Calculated properties

hydroxylated α-Al2O3(0001), with 15.3 bridging OH per nm², reaction O-H* + VCl4 → O-VCl3* + HCl (first ligand exchange), 1.37 nm² cell by transition-state theory on r2SCAN+rVV10 (remark: this method missed its lab check on barriers; other bonds change too) -> log10 of the rate constant of crossing the barrier in s⁻¹ (from the adsorbed state, 100 °C) -1.7, log10 of the rate constant of crossing the barrier in s⁻¹ (from the adsorbed state, 200 °C) 1.4, log10 of the rate constant of crossing the barrier in s⁻¹ (from the adsorbed state, 300 °C) 3.4, log10 of the rate constant of crossing the barrier in s⁻¹ (from the adsorbed state, 400 °C) 4.9
Si–Ge scission in SiGe by F⁻(aq) with NH$_{4}$⁺(aq) (cluster model: SiH(GeH$_{3}$)$_{2}$-GeH$_{3}$), 3 further explicit waters, etchant at 1 mol/L, its parts already together, associative path by r2SCAN-D4/SMD//B3LYP-D4 (remark: this method missed its lab check; no saddle was found, so a constrained structure stands in for it) -> Gibbs energy of the second transition state relative to the separated reactants (Si-Ge breaks, 25 °C) 94.5 kJ/mol
amorphous 1:4:1 indium-gallium-zinc oxide, O atom (neighbours Ga at 1.84 Å (which has 4 O), Ga at 1.96 Å (5 O), In at 2.11 Å (5 O)), defect-free, quenched sample 3 by r2SCAN ΔSCF (remark: not checked against measurements; a learned potential made the glass) -> core-level O 1s binding-energy shift (relative to its element's mean in the defect-free film) -0.36 eV
sphalerite (zinc sulphide), Sn$_\text{S}$ defect by hybrid DFT (HSE06) -> distance from the Sn atom to its nearest neighbour, Zn (charge 0) 2.50 Å, displacement of the Sn atom from the lattice site (charge 0) 0.05 Å, distance from the Sn atom to its nearest neighbour, Zn (charge -1) 2.45 Å, displacement of the Sn atom from the lattice site (charge -1) 0.06 Å, distance from the Sn atom to its nearest neighbour, Zn (charge -2) 2.41 Å, displacement of the Sn atom from the lattice site (charge -2) 0.06 Å
single Au adatom at a square-microfacet (A-type) step on the Re(0001) surface by DFT (PBEsol) (remark: the same calculation in r2SCAN+rVV10 missed its lab check on barriers) -> hopping barrier on the upper terrace 0.206 eV, hopping barrier along the step's foot 0.572 eV, barrier for descending the step by a hop, from its upper edge 0.210 eV, Ehrlich-Schwoebel barrier by a hop (descent saddle less terrace saddle) -0.076 eV
N vacancy with added OH near the interface of Al2O3 on GaN(0001), 1.5 Å into the GaN from interface 1, the Ga face, (0001), of GaN against Al2O3 by DFT (r2SCAN) (remark: one site in one model; the passivant doesn't stay bonded at the defect; this method missed its lab check) -> N-H bond length (charge state +2) 1.016 Å, harmonic N-H stretch wavenumber (charge state +2) 3460 cm-1, anharmonic N-H stretch wavenumber (charge state +2) 3307 cm-1, harmonic N-D stretch wavenumber (charge state +2) 2528 cm-1, anharmonic N-D stretch wavenumber (charge state +2) 2446 cm-1
regular Si-Si bond with added OH near the interface of nitrided SiO2 on Si(001), 1.2 Å into the Si from interface 1 by HISS (remark: one site in one model; a lower structure may be missing; not checked against measurements) -> binding energy (positive if bound) relative to a free OH radical (Fermi level at the VBM of Si) 4.22 eV, binding energy (positive if bound) relative to a free OH radical (Fermi level at mid-gap of Si) 3.51 eV, binding energy (positive if bound) relative to a free OH radical (Fermi level at the CBM of Si) 2.81 eV
protolytic ligand substitution of ReCl$_{5}$(g) with CH$_{3}$CH(CH$_{3}$)OH(g) that produces Re(CH$_{3}$CH(CH$_{3}$)O)Cl$_{4}$(g) and releases HCl(g) by ωB97X-D3(BJ) -> activation entropy at 298 K and 1 bar (from separated reactants, triplet path) -178.1 J/(mol K), zero-point contribution to the activation enthalpy (from separated reactants, triplet path) -9.8 kJ/mol
β-Si3N4(0001) with 6.0 F and 6.0 NH per nm², C atom (bonded to 3 H and O; one of 4 alike) of intact adsorbed Hf(OMe)4, coverage 0.67 per nm² by r2SCAN ΔSCF on r2SCAN+rVV10 geometries (remark: not checked against measurements; at best metastable, as a reacted form is lower) -> core-level C 1s binding-energy shift (relative to C bonded to 3 H and O in gaseous Hf(OMe)4) -0.69 eV, initial-state part of the C 1s shift (relative to C bonded to 3 H and O in gaseous Hf(OMe)4) 0.23 eV, final-state (screening) part of the C 1s shift (relative to C bonded to 3 H and O in gaseous Hf(OMe)4) -0.92 eV
α-quartz SiO2(0001) with 9.7 geminal silanols per nm², F atom (bonded to Ti; accepting an H bond from O; one of 4 alike) of intact adsorbed TiF4, coverage 0.70 per nm² by HSE06 ΔSCF on r2SCAN+rVV10 geometries (remark: its lab check passed, but had no case like this) -> core-level F 1s binding energy (from the vacuum level of the adsorbate-free surface, calibrated to one measured line) 690.24 eV
bare, unpassivated (110) GaAs, C atom (bonded to H, 2 C and Zr; one of 5 alike) of intact adsorbed ZrCp(NMe2)3, coverage 0.74 per nm² by r2SCAN ΔSCF on r2SCAN+rVV10 geometries (remark: not checked against measurements) -> core-level C 1s binding-energy shift (relative to C bonded to H, 2 C and Zr in gaseous ZrCp(NMe2)3) -0.14 eV, initial-state part of the C 1s shift (relative to C bonded to H, 2 C and Zr in gaseous ZrCp(NMe2)3) 1.13 eV, final-state (screening) part of the C 1s shift (relative to C bonded to H, 2 C and Zr in gaseous ZrCp(NMe2)3) -1.27 eV
surface Co(CO)$_{3}$(NO) splitting into Co(CO)$_{2}$(NO) and CO, all adsorbed, on Co/Si-terminated CoSi(100) precovered with 12.8 H per nm², 1.17 nm² cell by harmonic transition-state theory on optB88-vdW//rev-vdW-DF2 (remark: the same calculation in rev-vdW-DF2 missed its lab check on clean surfaces' barriers; the layer rearranges into a higher form than its reference, and a lower one may exist; an adsorbed state may be short-lived; it may split as it lands; the barrier may be far too high, as the top wasn't joined to the reactant; no saddle, as the path falls straight to the products; may be too fast, as any rise to the separated fragments isn't counted) -> log10 of the forward rate constant in s⁻¹ (200 °C) 8.8, log10 of the forward rate constant in s⁻¹ (300 °C) 9.4, log10 of the forward rate constant in s⁻¹ (400 °C) 9.9
(0001)-oriented LaF$_{3}$ surface, ligand transfer F* + Zn(CH3)2 → CH3* + ZnF(CH3), which hands CH3 to a top La atom (originally bonded to 9 F), 1.33 nm² cell by transition-state theory on r2SCAN+rVV10 (remark: this method missed its lab check on barriers; a lower path may exist; the products lie above the transition state) -> log10 of the rate of crossing the barrier in s⁻¹ (from the gas at 1 Torr, per free site, 150 °C) -13.1, log10 of the rate of crossing the barrier in s⁻¹ (from the gas at 1 Torr, per free site, 250 °C) -10.3, log10 of the rate of crossing the barrier in s⁻¹ (from the gas at 1 Torr, per free site, 350 °C) -8.3, log10 of the rate constant of crossing the barrier in s⁻¹ (from the adsorbed state, 150 °C) -9.7, log10 of the rate constant of crossing the barrier in s⁻¹ (from the adsorbed state, 250 °C) -5.3, log10 of the rate constant of crossing the barrier in s⁻¹ (from the adsorbed state, 350 °C) -2.3
amorphous GaZnO_x (Ga/Zn = 1/5), Zn atom (bonded to 4 O; 3.60 Å from the defect) at an O vacancy (charge +2; the missing O was bonded to 4 Zn; nearest metals Zn at 2.1 Å, Zn at 2.6 Å, Zn at 2.7 Å, Zn at 2.8 Å and Zn at 3.4 Å) by DFT (r2SCAN) (remark: such values missed their lab check; a learned potential made the glass) -> quadrupole coupling C_Q of ⁶⁷Zn 8.4 MHz, field-gradient asymmetry η 0.55
amorphous In-Zn oxide (In:Zn = 1:5), O atom (bonded to 5 Zn; to 4 Zn without the defect; 3.32 Å from the defect) at interstitial H (charge -1; as H on metal; nearest metals Zn at 1.6 Å, Zn at 1.8 Å, Zn at 2.2 Å, Zn at 3.3 Å and Zn at 3.3 Å) by DFT (r2SCAN) (remark: not checked against measurements; a learned potential made the glass; usually not the lowest form at this charge; includes a lasting rearrangement of the glass; without the cell's charged background, about 0.2 eV higher per unit of positive charge; with the core hole its sign may differ) -> initial-state O 1s binding-energy shift (relative to its element's mean in the defect-free film) 0.09 eV, initial-state O 1s binding-energy shift (relative to the same atom without the defect) 0.03 eV
Cu$_{2}$Al$_{3}$ (#164), free-standing [10-10] NW (diameter 0.99 nm), 38 atoms per repeat, as Al22Cu16, 300 K, current along the wire by PBEsol on rescaled r2SCAN geometries (remark: not checked against measurements; run without spin, though it may be magnetic) -> ballistic conductance (Fermi level shifted by -0.2 eV) 3.36 G₀, ballistic conductance (Fermi level shifted by -0.1 eV) 3.91 G₀, ballistic conductance (Fermi level shifted by +0.1 eV) 3.46 G₀, ballistic conductance (Fermi level shifted by +0.2 eV) 4.33 G₀